Simulation summary

Tl2HgSnTe4 (I-42m, #121) by r2SCANh → net moment 0.00 μB per atom